{"formula": "Fe2Sb3", "sg": "R-3c, no. 167", "case": "(10-11) facet, film 5.2 angstroms in thickness", "xc": "HSE06", "remark": "doubtful", "E_vac − EF [eV]": 4.57}
{"formula": "Co2PtTe6", "sg": "P-31m, no. 162", "case": "(11-20) facet, film 6.7 angstroms in thickness", "xc": "PBEsol", "E_vac − EF [eV]": 4.89}
{"formula": "tetragonal Al3CePd", "case": "(100) facet, film 8.5 angstroms in thickness", "xc": "PBEsol", "E_vac − EF [eV]": 4.09}
{"formula": "Ag7Cu2", "sg": "P-3m1", "case": "(10-11) surface, 9.7 Å film", "xc": "PBEsol", "E_vac − EF [eV]": 4.35}
{"formula": "AgAuZr2", "sg": "I4/mmm, no. 139", "case": "(100) facet, film 10.6 angstroms in thickness", "xc": "mTASK", "E_vac − EF [eV]": 3.02}
{"formula": "BaInO6Te", "sg": "P312, no. 149", "case": "(11-20) facet, film 8.2 angstroms in thickness", "xc": "PBEsol", "E_vac − EF [eV]": 7.06}
{"formula": "BaIr4Si4", "sg": "I4/m, no. 87", "case": "(001) facet, film 8.2 angstroms in thickness", "xc": "PBEsol", "E_vac − EF [eV]": 4.52}
{"formula": "Ag4Pd5", "sg": "I4/mmm, no. 139", "case": "(100) facet, film 16.8 angstroms in thickness", "xc": "LDA", "E_vac − EF [eV]": 4.76}
{"formula": "GaPd2Sc", "sg": "P63/mmc, no. 194", "case": "(10-10) facet, film 7.4 angstroms in thickness", "xc": "r2SCAN+SOC", "E_vac − EF [eV]": 3.89}
{"formula": "Ag2RuSc3", "case": "(110) thin film, about 9 Å thick, orientation given in the ordered crystal's axes, with copper in place of the outermost silver", "xc": "r2SCAN", "E_vac − EF [eV]": 3.62}
{"formula": "Zr2O", "sg": "P42/mnm", "case": "(001) surface, 4.9 Å film", "xc": "r2SCAN", "E_vac − EF [eV]": 3.33}
{"formula": "HfZrMoZn", "sg": "F-43m", "case": "(110) surface, 9.3 Å film", "xc": "r2SCAN+SOC", "E_vac − EF [eV]": 4.21}
{"formula": "TlNi3O6", "sg": "C2/m", "case": "(010) surface, 16.9 Å film", "xc": "PBEsol", "remark": "doubtful", "E_vac − EF [eV]": 5.48}
{"formula": "Sn3Y5", "sg": "I4/mcm, no. 140", "case": "(101) facet, film 5.4 angstroms in thickness", "xc": "HSE06", "E_vac − EF [eV]": 3.37}
{"formula": "Mg3Y3AuCu2", "sg": "P-62m", "case": "(10-10) surface, 19.2 Å film", "xc": "HSE12", "E_vac − EF [eV]": 3.07}
{"formula": "Co5Se8", "sg": "F-43m, no. 216", "case": "(001) facet, film 9.7 angstroms in thickness", "xc": "HSE06", "E_vac − EF [eV]": 5.40}